Computed values

formula, case, method, remark, density of states within about 0.4 eV of the Fermi level [states/eV per atom]
NiAs-type AlP, "Ir-for-Al substitution (IrAl), x_Ir = 2.78%", HISS, doubtful, 0.101
hexagonal NbB2, "Ru-for-Nb substitution (RuNb), x_Ru = 12.5%", r2SCAN, -, 0.312